{"formula": "Ge3As2Te6", "sg": "R3m", "xc": "r²SCAN + SOC", "remark": "The undoped crystal's own electrons and holes change the coefficient by 10 μV/K or more up to 10²⁰ per cm³ at 300 K, up to 10²⁰ at 600 K and up to 10²⁰ at 900 K, and the second set's often at heavier doping and lower temperature too. Those values hang on the overlap, and on giving electrons and holes the same relaxation time. r2SCAN can close a real gap. HSE06 gives these bands no gap", "intrinsic carrier concentration at 300 K [cm^-3]": 6.4e+19, "intrinsic carrier concentration at 600 K [cm^-3]": 1.1e+20, "intrinsic carrier concentration at 900 K [cm^-3]": 1.9e+20}
{"formula": "Se1 Te2", "sg": "R3m", "xc": "HSE06 + SOC", "intrinsic carrier concentration at 300 K [cm^-3]": 3.4e+15, "intrinsic carrier concentration at 600 K [cm^-3]": 7e+17, "intrinsic carrier concentration at 900 K [cm^-3]": 6.4e+18}
{"formula": "C2 K2 Pd1", "sg": "P-3m1", "xc": "r²SCAN + SOC", "intrinsic carrier concentration at 900 K [cm^-3]": 3.1e+16}
{"formula": "ZrAl3-type Pd3In", "sg": "I4/mmm", "xc": "r²SCAN + SOC", "remark": "The undoped crystal's own electrons and holes change the coefficient by 10 μV/K or more up to 10²¹ per cm³ at 300 K, up to 10²¹ at 600 K and up to 10²¹ at 900 K, and the second set's often at heavier doping and lower temperature too. Those values, of which some even have their sign reversed, hang on the overlap, and on giving electrons and holes the same relaxation time", "intrinsic carrier concentration at 300 K [cm^-3]": 1e+21, "intrinsic carrier concentration at 600 K [cm^-3]": 1.1e+21, "intrinsic carrier concentration at 900 K [cm^-3]": 1.3e+21}
{"formula": "As2 Ca2 Mg2 O1", "sg": "I4/mmm", "xc": "r²SCAN + SOC", "intrinsic carrier concentration at 900 K [cm^-3]": 1.5e+16}
{"formula": "Ag2 Ba2 F2 S1 Te1", "sg": "P4mm", "xc": "r²SCAN + SOC", "intrinsic carrier concentration at 900 K [cm^-3]": 2.2e+15}
{"formula": "Cu3 Nb1 S1 Te3", "sg": "R3m", "xc": "HSE06 + SOC", "intrinsic carrier concentration at 900 K [cm^-3]": 2.1e+16}
{"formula": "Mo2 Te6 W1", "sg": "P3m1", "xc": "HSE06 + SOC", "intrinsic carrier concentration at 600 K [cm^-3]": 1.7e+16, "intrinsic carrier concentration at 900 K [cm^-3]": 5.7e+17}
{"formula": "Mo1 O3", "sg": "P4/nmm", "xc": "HSE06 + SOC", "intrinsic carrier concentration at 600 K [cm^-3]": 7.5e+16, "intrinsic carrier concentration at 900 K [cm^-3]": 1.6e+18}
{"formula": "La2 Mg1 S5 Zn1", "sg": "Cmc2_1", "xc": "r²SCAN + SOC", "intrinsic carrier concentration at 900 K [cm^-3]": 6.5e+15}
{"formula": "Ga1 Ge1 P1 Sr2", "sg": "P2_1/m", "xc": "r²SCAN + SOC", "remark": "The undoped crystal's own electrons and holes change the coefficient by 10 μV/K or more up to 10¹⁸ per cm³ at 300 K, up to 10¹⁹ at 600 K and up to 10²⁰ at 900 K, and the second set's often at heavier doping and lower temperature too. Those values hang on the gap, and on giving electrons and holes the same relaxation time. r2SCAN usually makes a gap too narrow. HSE06 gives these bands a gap of 0.39 eV", "intrinsic carrier concentration at 300 K [cm^-3]": 1.2e+18, "intrinsic carrier concentration at 600 K [cm^-3]": 1.3e+19, "intrinsic carrier concentration at 900 K [cm^-3]": 4.1e+19}
{"formula": "As1 K1 Li2", "sg": "Pmmn", "xc": "HSE06 + SOC", "intrinsic carrier concentration at 900 K [cm^-3]": 9.7e+15}